Calculated properties

[r²SCAN+rVV10] CaLaN4 (space group P4/mmm): bulk modulus = 112 GPa
[r²SCAN+rVV10] orthorhombic K2ZrO3 (space group Pnma, orthorhombic): density = 3.44 g/cm³, energy above competing phases = 24 meV/atom, cohesive energy = 5.45 eV/atom [measured: density = 3.3 g/cm³ (single crystal, X-ray density, X-ray diffraction)]
[r²SCAN+rVV10] (113)-oriented tetragonal BaAg6Sn2 surface (space group P4/mmm, tetragonal): work function = 3.88 eV
[GW (G0W0 from r²SCAN)] trigonal ZrS2 (space group P-3m1, trigonal), start: r²SCAN: calculated band gap = 1.59 eV [measured: band gap = 1.68 eV (C6, indirect)]
[HSE06+D3] tetragonal CuAlGeTe4 (space group I-4, tetragonal): calculated least direct gap = 1.49 eV, calculated band gap with spin-orbit coupling = 0.45 eV, density = 5.77 g/cm³, energy above competing phases = 7 meV/atom
[RPBE] (0001)-oriented hexagonal SrHf3N4 surface (space group P63/mmc, hexagonal): adsorption energy of H by RPBE = -0.47 eV, adsorption energy of S by RPBE = -2.28 eV, adsorption energy of H less that of S by RPBE = 1.81 eV
[DFT (r2SCAN)] rhombohedral YCuAl2 (space group R-3m, rhombohedral): density = 4.79 g/cm³, energy above competing phases = 19 meV/atom, cohesive energy = 4.30 eV/atom, states at Fermi level = 0.53 per eV per atom
[DFT (r2SCAN)] (11-21)-oriented trigonal Ti2Co3Sn surface (space group P-3m1, trigonal): surface energy = 2.27 J/m²
[DFT (LDA)] cubic Pb31VSe32 (space group Pm-3m, cubic): bulk modulus = 59 GPa
[r²SCAN+rVV10 with the RPA's correction] scheelite-type CaMoO4, neutral O vacancy (V_O): energy of a vacancy of the most electronegative element with the RPA's correction = 5.18 eV
[r²SCAN+rVV10] Ba3P6O6N8 (space group P-3): density = 4.50 g/cm³, energy above competing phases = -78 meV/atom, cohesive energy = 5.49 eV/atom
[DFT (r2SCAN)] monoclinic Sr3Al2P4 (space group C2/c, monoclinic): calculated least direct gap = 1.63 eV
[DFT (r2SCAN)] KN3O4 (space group P21/c), (12-1) surface: ionization potential = 7.32 eV
[r²SCAN+rVV10] cubic Gd2Os (space group Fm-3m, cubic): density = 10.87 g/cm³, energy above competing phases = 85 meV/atom, cohesive energy = 5.82 eV/atom, states at Fermi level = 0.52 per eV per atom
[DFT (r2SCAN)] (310)-oriented orthorhombic CdZn2Te3 surface (space group Imm2, orthorhombic): surface energy = 0.40 J/m²
[hybrid DFT (HSE06)] R-Nb2O5: calculated least direct gap = 4.44 eV [measured: Nb2O5 (orthorhombic, Pbam): band gap = 3.5 eV]